Computed values

the reaction Rh(CH2CHCH2)(CO)2* → Rh(CH2CHCH2)(CO)* + CO* on Rh(211) precovered with 7.5 CO per nm², 1.07 nm² cell by rev-vdW-DF2 (remark: this method missed its lab check on clean surfaces' barriers) -> apparent activation energy relative to the gas-phase reactant -2.18 eV
HCOOH* → COOH* + H* on Mo(321) already carrying 6.3 × 10¹⁴ Br adatoms/cm², 1.11 nm² cell by r²SCAN+rVV10//rev-vdW-DF2 (remark: the same calculation in rev-vdW-DF2 missed its lab check on clean surfaces' barriers; any barrier to entering the layer is left out) -> apparent activation energy relative to the gas-phase reactant -0.75 eV
reaction Ru(cymene)(tmm)* → Ru(cymene)* + tmm* on Ru(0001) precovered with 5.0 O per nm², 1.59 nm² cell, cymene: p-cymene, tmm: trimethylenemethane by RPBE//rev-vdW-DF2 (remark: the path may rise further; any barrier to entering the layer is left out; only an estimate, as no saddle converged) -> apparent activation energy relative to the gas-phase reactant 2.01 eV
the reaction Ir(EtCp)(cod)* → Ir(cyclo[CCH2CH2CHCHCH2CH2CH])(EtCp)* + H* on Ir(211) precovered with 1.1 (EtCp) per nm², 1.82 nm² cell, cod: 1,5-cyclooctadiene by rev-vdW-DF2 (remark: this method missed its lab check on clean surfaces' barriers; the barrier may be far too high, as the path may not begin at the reactant's lowest pose; the layer rearranges into a higher form than its reference, and a lower one may exist; the search may have missed a lower arrangement of the layer; any barrier to entering the layer is left out) -> apparent activation energy relative to the gas-phase reactant -2.87 eV